pristine C54 TiSi2(001), O atom (bonded to Ru, and to Si and Ti of the surface; one of 2 alike) of intact adsorbed RuO4, at a coverage of 0.64/nm² | r2SCAN on r2SCAN+rVV10 geometries (remark: the thin slab distorts; the surface is metastable, as it has a lower form; partly dissociated, with a bond stretched by over 18%; at best metastable, as a reacted form is lower; a bond of the surface opens) | ground-state QTAIM charge of O: -1.38 e | Bader charge on core-ionised O, counting the hole's positive charge: -0.89 e | adsorbate Bader electron gain in the core-hole state (overstates charge transfer): 0.61 | range of initial-state O 1s core-level shifts among like atoms (max − min): 0.20 eV
zinc-blende boron nitride, O_i, defect charge -2, concentration 1e20 cm⁻³, carrier-phonon scattering not included | PBEsol (partly with r2SCAN force constants) + T-matrix and Boltzmann transport (remark: the same calculation in r2SCAN missed its lab check on dopants that give free carriers; the defect's scattering is probably a little low) | lattice thermal conductivity κL at 200 K: 589 W m-1 K-1 | lattice thermal conductivity κL at 400 K: 243 W m-1 K-1 | lattice thermal conductivity κL at 600 K: 196 W m-1 K-1
(101)-oriented α-cristobalite SiO2 with a single-silanol surface concentration of 4.9 × 10¹⁴ cm⁻², C atom (in C5H14InO; bonded to 3 H and In; one of 2 alike) of reacted InMe2(OiPr) (turned into C5H14InO (with H from the slab, on O)), at a coverage of 0.61/nm² | PBEsol ΔSCF on r2SCAN+rVV10 geometries (remark: not checked against measurements; other products may be lower) | core-level C 1s binding-energy shift (relative to C bonded to 3 H and In in gaseous InMe2(OiPr)): -0.36 eV
clean platinum (111) surface, reaction Hf(MeCp)2Me2 → C14H19Hf* + H* (by C-H scission; Hf(MeCp)2Me2 = dimethylbis(methylcyclopentadienyl)hafnium), in-plane cell area 1.07 nm² | r2SCAN+rVV10 (remark: not checked against measurements; its electronic state is in doubt) | energy of the adsorbed products relative to the separated reactants: -2.70 eV
amorphous Ga2O3, Ga atom (neighbours O at 1.85, 1.88, 1.91, 1.97 and 2.02 Å; nearest metal Ga at 2.84 Å; 5.26 Å from the defect) at an O vacancy (charge +1; the missing O was bonded to 3 Ga; nearest metals Ga at 1.8 Å, Ga at 2.1 Å, Ga at 3.0 Å, Ga at 3.2 Å and Ga at 3.3 Å) | HSE06 on r2SCAN geometries (remark: not checked against measurements; a learned potential made the glass; this method's Ga and In couplings were 30 to 70% too small in two measured radicals; the isotropic part lacks core polarization; this form is never the stable one in HSE06) | isotropic ⁶⁹Ga hyperfine interaction A_iso: 25.8 MHz | ⁶⁹Ga hyperfine tensor eigenvalue closest to zero: 24.3 MHz | principal value of A(⁶⁹Ga) with the second-largest magnitude: 24.3 MHz | ⁶⁹Ga hyperfine principal value (largest in magnitude): 28.9 MHz
interstitial La in amorphous Ga2O3, defect charge +3, EF at mid-gap, mean over cells (lowest-energy site in each) | PBEsol on r2SCAN geometries (remark: not checked against measurements; a learned potential made the glass) | formation energy with μ_La = E(bulk La): -7.16 eV | solution energy relative to a free La atom: -11.91 eV
O vacancy near the interface of La-doped HfO2/SiO2 on Si(001), 0.2 Å into the amorphous HfO2 from interface 2, the first interface of SiO2 with HfO2, total charge +1, reaction: H in the O vacancy → the vacancy + H on a nearby anion | HSE06 + transition-state theory with a kT/h prefactor (remark: one path at one site in one model; not checked against measurements) | decadic logarithm of the forward rate constant in 1/s, corrected for zero-point energy, at 125 °C: -8.2 | decadic logarithm of the forward rate constant in 1/s, corrected for zero-point energy, at 400 °C: 0.7
O vacancy decorated with NH near the interface of amorphous HfO2 on amorphous InGa3Zn2O8, at a depth of 0.2 Å in amorphous HfO2 from interface 1 | HISS (remark: one site in one model; a metastable level in HSE06; the same calculation in HSE06 missed its lab check) | trap energy ET − EV for the +1/0 transition, with respect to the a-InGa3Zn2O8 valence band: 2.36 eV
InGaZnO4 (amorphous, low density, 4.75 g/cm³), Ga atom (bonded to 4 O at 1.81 to 1.88 Å) (the higher in coupling of 2 such), defect-free quenched configuration #1 | DFT-r2SCAN (remark: such values missed their lab check; a learned potential made the glass) | nuclear quadrupole coupling constant C_Q of ⁷¹Ga: 17.4 MHz | asymmetry ηQ of the quadrupole coupling tensor: 0.77
c-C5H5(a) → c-[CCHCHCHCH](a) + H(a) on Mo(111) | harmonic transition-state theory on r2SCAN+rVV10//rev-vdW-DF2 (remark: the same calculation in rev-vdW-DF2 missed its lab check on barriers) | 200 °C forward rate constant, log10(k/s⁻¹): 3.5 | 300 °C forward rate constant, log10(k/s⁻¹): 5.1 | 400 °C forward rate constant, log10(k/s⁻¹): 6.2 | lg(k_rev/s⁻¹) at 300 °C, site-normalised, unit coverages: 2.7
the reaction CH3OH* → CH3* + OH* on Mo/N-terminated β-Mo2N(001) | RPBE//rev-vdW-DF2 | barrier height from the adsorbed reactant to the transition state: 1.40 eV | TS energy vs. gas-phase reactant: 1.07 eV
lone Al adatom on a suspended 1H-MoS2 sheet, one layer thick, with a 21.8° tilt boundary of pentagons and heptagons with Mo-Mo bonds, adsorbed state, 120-atom supercell of the sheet | r2SCAN+rVV10 (remark: the cell has a second, opposite boundary) | ε_HOMO relative to E_vac on the atom's side: -5.40 eV | LUMO level, with the atom-side vacuum level as zero: -5.25 eV
gas-phase dissociative ionization e⁻ + Ta(O)Me3 → TaMe3⁺ + O + 2 e⁻ | ωB97M-V//ωB97X-D3(BJ) (remark: not checked against measurements) | 0 K thermochemical limit for the reaction: 14.76 eV
polar orthorhombic (Pca21) Hf0.5Zr0.5O2 with Ce on 6.25% of the cation sites, uniform cation-plane-crossing switching path through Pbcm (oxygen crosses), (111) film, ε_biax = 0%, one quasirandom Hf15Zr15Ce2O64 cell | DFT-PBEsol (remark: not checked against measurements) | transition-state energy for polarization switching, relative to the initial polar state: 152.8 meV per formula unit | total energy change on polarization reversal with the dopant configuration frozen: 0.0 meV per formula unit | Ps = ΔP/2 along the c axis: 68.6 μC/cm2
Si-terminated NbSi2(10-12) slab with adsorbed cyclo[CH(SiH)CHCHCHCH] | RPBE//rev-vdW-DF2 (remark: the same calculation in rev-vdW-DF2 missed its lab check) | energy of formation from SiH4(g), CH4(g) and H2(g): 6.33 eV
Al7BN8 (space group Cm, no. 8), C_N, ordered alloy, Wyckoff position 2a, neighbors: 1 B + 3 Al, mean distance 1.83 Å, elemental reservoirs | DFT-HSE06 (remark: not checked against measurements) | formation energy with the Fermi level at midgap: 3.66 eV | ground-state defect charge for EF − EV = Eg/2: -1 e | formation energy at the VBM for charge state +3: 1.30 eV | formation energy at the VBM for charge state +2: 1.99 eV | formation energy at the VBM for charge state +1: 3.15 eV | formation energy at the VBM for charge state 0: 4.58 eV